scandium oxyiodide (ScOI) (C2/m, No. 12); r2SCAN+rVV10 (remark: without LO-TO splitting); maximum zone-center phonon frequency (no LO-TO splitting): 570 cm-1
BaZn2S3 (P-4m2, No. 115); DFT (r2SCAN); net magnetization: 0.00 Bohr magnetons per atom
LaInO2 (R-3m); derived from G0W0@r2SCAN; calculated G₀W₀ quasiparticle band gap: 2.36 eV
SrHg3 (P63/mmc); DFT (r2SCAN); quasi-static Q_LSPR (−ε1/ε2) at 633 nm: 0.65; reflectivity R(λ = 633 nm): 57 %; luminous transmittance in daylight (10 nm film): 38 %; ΔR between polarizations at 633 nm: 21 points
MgRh5Hg2B2 (P4/mbm, No. 127); a learned potential, quasi-harmonic to first order, on a structure that the potential relaxed and DFT didn't; αc (300 K, MLIP): 10.5 10⁻⁶/K
BaRhP (P213, No. 198); PBEsol, quasi-harmonic to first order; orientationally averaged linear TEC α at T = 300 K (GGA-PBEsol): 8.4 10⁻⁶/K; average linear thermal expansion coefficient from 300 to 1000 K calculated with PBEsol: 8.9 10⁻⁶/K; mode-averaged Grüneisen parameter at 300 K calculated with the PBEsol functional: 1.30; PBEsol thermal pressure coefficient at 300 K: 2.26 MPa/K
CsP5 (Imm2); hybrid DFT (HSE06); calculated minimum direct energy gap: 2.66 eV
KTi3Bi5 (P6/mmm, No. 191); r2SCAN+rVV10; mean atomic volume: 29.2 Å³/atom